Relaxed structures from a DFT study of the aqueous oxidation of the Si-Si bond of Si(OH)3-Si(SiH3)2GeH3 (a cluster model of SiGe) by H2O2; 3 further explicit waters, multistep oxidation

They can include metastable forms and fragments. Learned potentials proposed many of the starting structures.

The reactants' complex (1 Ge, 20 H, 8 O and 4 Si atoms, singlet), relaxed in B3LYP-D4 in a continuum of water:
33
pbc="F F F"
O -2.857 1.837 0.367
Si -1.76 0.689 -0.093
O -1.64 -0.515 1.025
O -2.45 0.077 -1.442
Si 0.322 1.687 -0.49
Si 0.043 3.19 -2.267
Si 1.968 0.122 -1.058
Ge 1.021 2.913 1.447
O -0.716 -3.459 -0.162
O -1.844 -3.18 0.689
O 1.328 -3.071 1.583
O 0.333 -0.755 2.747
O -1.16 -2.029 -2.467
H -2.634 2.398 1.126
H -0.89 -0.522 1.693
H -1.988 -0.696 -1.87
H -0.402 2.475 -3.493
H -0.981 4.214 -1.927
H 1.318 3.892 -2.574
H 1.581 -0.635 -2.279
H 3.257 0.812 -1.333
H 2.186 -0.847 0.045
H 1.626 1.972 2.513
H 2.093 3.959 1.079
H -0.179 3.647 2.082
H 0.064 -3.353 0.446
H -1.834 -2.186 0.755
H 2.179 -2.93 1.137
H 1.478 -3.816 2.187
H 0.782 -1.553 2.383
H 0.984 -0.038 2.682
H -0.906 -2.543 -1.664
H -0.321 -1.755 -2.868

The products' complex (1 Ge, 20 H, 8 O and 4 Si atoms, singlet), relaxed in B3LYP-D4 in a continuum of water:
33
pbc="F F F"
O 1.817 -1.592 0.856
Si 1.815 -0.082 0.224
O 3.239 0.294 -0.493
O 1.491 1.039 1.361
Si -0.34 0.846 -1.855
Si -1.239 2.554 -0.509
Si -2.054 -0.556 -2.637
Ge 0.844 1.826 -3.695
O 0.724 -0.084 -0.977
O -2.119 -1.059 1.553
O -0.343 0.186 3.14
O 1.511 -1.813 3.487
O -0.572 -2.871 0.196
H 0.326 -2.521 0.394
H 4.038 0.331 0.054
H 0.8 0.824 2.041
H -1.867 1.995 0.717
H -0.202 3.539 -0.106
H -2.286 3.269 -1.289
H -2.903 0.204 -3.594
H -2.914 -1.035 -1.523
H -1.486 -1.738 -3.339
H 1.445 0.738 -4.612
H -0.099 2.705 -4.543
H 2 2.712 -3.182
H -0.597 -3.749 0.606
H -2.489 -0.458 0.889
H -0.787 0.765 3.777
H 1.794 -1.696 1.851
H 2.264 -1.522 4.023
H 0.841 -1.091 3.564
H -1.597 -1.724 1.036
H -1.059 -0.235 2.588

An intermediate (1 Ge, 20 H, 8 O and 4 Si atoms, singlet), relaxed in B3LYP-D4 in a continuum of water:
33
pbc="F F F"
O 1.19 -0.528 -0.544
Si -0.136 -0.036 0.552
O -0.442 -1.677 0.827
O 0.964 0.664 1.64
Si -1.156 1.259 -1.162
Si -3.175 2.297 -0.607
Si -1.528 -0.118 -3.02
Ge 0.374 2.961 -1.876
O -1.581 0.497 1.478
O -1.661 -0.089 2.838
O 3.258 -0.562 2.416
O 1.203 -3.819 0.963
O 2.961 -2.044 0.327
H 1.626 0.206 -1.002
H -1.142 -1.808 1.486
H 0.541 1.134 2.373
H -3.715 3.074 -1.76
H -4.215 1.303 -0.225
H -3.007 3.25 0.523
H -2.281 0.591 -4.091
H -2.318 -1.324 -2.644
H -0.244 -0.588 -3.608
H 1.782 2.354 -2.09
H -0.056 3.624 -3.204
H 0.506 4.077 -0.816
H 2.405 -2.858 0.581
H -2.618 -0.247 2.912
H 2.415 -0.075 2.219
H 2.231 -1.392 -0.1
H 0.52 -3.101 0.884
H 0.995 -4.456 0.263
H 3.194 -1.567 1.199
H 3.11 -1.004 3.267

An intermediate (1 Ge, 20 H, 8 O and 4 Si atoms, singlet), relaxed in B3LYP-D4 in a continuum of water:
33
pbc="F F F"
O 0.704 -2.139 -0.123
Si -0.493 -0.881 0.864
O -1.162 -2.303 1.429
O 0.864 -0.366 1.698
Si -1.032 0.103 -1.211
Si -3.175 1.042 -1.144
Si -0.953 -1.414 -2.993
Ge 0.487 1.904 -1.657
O -1.667 0.228 1.567
O -1.868 0.057 3.01
O 2.796 -1.24 -1.37
O 0.301 1.669 3.504
O 3.289 0.412 0.702
H 1.007 -2.897 0.405
H -1.886 -2.161 2.056
H 0.709 0.371 2.329
H -4.179 0.077 -0.622
H -3.214 2.262 -0.295
H -3.61 1.439 -2.513
H 0.443 -1.807 -3.319
H -1.553 -0.815 -4.217
H -1.719 -2.65 -2.674
H 1.803 1.414 -2.297
H -0.148 2.925 -2.628
H 0.838 2.65 -0.353
H 2.436 0.118 1.107
H -1.207 0.694 3.373
H 2.518 -0.707 -2.132
H 1.517 -1.784 -0.62
H 0.284 2.579 3.168
H 0.777 1.712 4.349
H 3.98 0.093 1.301
H 3.11 -0.583 -0.695
